Computed values

* BaPr2ZnS5 [I4/mcm]: r2SCAN meta-GGA energy separation between the two highest valence bands 0.39 eV
* UPbRb2O6 [Fm-3m]: r2SCAN meta-GGA energy separation between the two highest valence bands 0.00 eV
* ordered Ge0.4375Si0.5625 [Pm]: r2SCAN meta-GGA energy separation between the two highest valence bands 0.00 eV
* orthorhombic TiDy2O5: r2SCAN meta-GGA energy separation between the two highest valence bands 0.00 eV
* C13H12BrF3O2 [P21]: r2SCAN+rVV10 energy separation between the two highest valence bands 0.00 eV
* ThLi2GeSe4 [P2/m]: r2SCAN meta-GGA energy separation between the two highest valence bands 0.79 eV
* Ti2NiPdSn2 [Pm]: r2SCAN meta-GGA energy separation between the two highest valence bands 0.01 eV
* Al2B12H12 [Fm-3]: r2SCAN meta-GGA energy separation between the two highest valence bands 0.56 eV
* GaLaTe2 [P21/m]: r2SCAN+rVV10 energy separation between the two highest valence bands 0.20 eV
* SnMgNa2 [P63/mmc]: r2SCAN meta-GGA energy separation between the two highest valence bands 0.00 eV
* FrMgPO4·6H2O [F-43m]: r2SCAN meta-GGA energy separation between the two highest valence bands 0.00 eV
* Tl3Al2P3O12 [Pnma]: r2SCAN meta-GGA energy separation between the two highest valence bands 0.00 eV
* C5H13N3O4S [P-1]: r2SCAN+rVV10 energy separation between the two highest valence bands 0.08 eV
* C3H7CdNO6 [Pna21]: r2SCAN+rVV10 energy separation between the two highest valence bands 0.00 eV
* InSc2RbS4 [P-6m2]: r2SCAN meta-GGA energy separation between the two highest valence bands 0.71 eV
* ZnEr2S4 [Pnma]: r2SCAN meta-GGA energy separation between the two highest valence bands 0.00 eV
* M′-type TaNdO4: r2SCAN meta-GGA energy separation between the two highest valence bands 0.15 eV
* Pa2KO5F [P4/mmm]: r2SCAN meta-GGA energy separation between the two highest valence bands 0.00 eV
* SnHgMgS4 [Imma]: r2SCAN meta-GGA energy separation between the two highest valence bands 0.03 eV
* Al2GeCl8 [C2/m]: r2SCAN+rVV10 energy separation between the two highest valence bands 0.57 eV
* Na2HoMoO8P [Ibca]: r2SCAN meta-GGA energy separation between the two highest valence bands 0.00 eV
* RbCsGeBr4 [I4mm]: r2SCAN+rVV10 energy separation between the two highest valence bands 1.87 eV
* C14H16O5 [P-1]: r2SCAN+rVV10 energy separation between the two highest valence bands 0.06 eV
* Na3LaNd2Te6 [C2/m]: r2SCAN+rVV10 energy separation between the two highest valence bands 0.00 eV
* AgAlTeS [Cc]: r2SCAN+rVV10 energy separation between the two highest valence bands 0.33 eV
* RhAgLi2Cl6 [R3]: r2SCAN meta-GGA energy separation between the two highest valence bands 0.00 eV
* YCsP2O7 [P21/c]: r2SCAN meta-GGA energy separation between the two highest valence bands 0.00 eV
* AgPrOSe [P4/nmm]: r2SCAN meta-GGA energy separation between the two highest valence bands 0.00 eV
* CuLu3O6 [P-1]: r2SCAN meta-GGA energy separation between the two highest valence bands 0.35 eV
* Pb2TlNaBr6 [R3]: r2SCAN+rVV10 energy separation between the two highest valence bands 0.37 eV
* BaGeF4 [P4/nmm]: r2SCAN+rVV10 energy separation between the two highest valence bands 0.00 eV
* SnMg2K4Ge [Amm2]: r2SCAN meta-GGA energy separation between the two highest valence bands 0.25 eV